With GW (G0W0 from r2SCAN), we obtain for monoclinic Hg4O2BrF (space group Cc, #9) (start: r²SCAN) a calculated band gap of 2.84 eV.

Calculations on hexagonal NaBeSb (space group P63/mmc, #194) with PBE yield a net moment of 0.00 μB/atom.